Calculated properties

hydroxylated (101) face of α-cristobalite SiO2 with 4.9 OH nm⁻² present as single silanols, band of the bend of OH bonded to La and Si (one mode per cell) at the reacting site after the step La-O-H* + Hf(NMe2)4 → La-O-Hf(NMe2)3* + HNMe2 (earlier: LaCp3 binds at O-H and loses Cp as CpH, then H2O replaces the grafted group's Cp with OH, releasing CpH (twice)), A_cell = 1.6 nm² by r2SCAN+rVV10 (remark: not checked against measurements; other bonds also changed, which the equation doesn't show; the product may have lower forms) → IR intensity per cell from the dynamic dipole normal to the surface 4.5 km/mol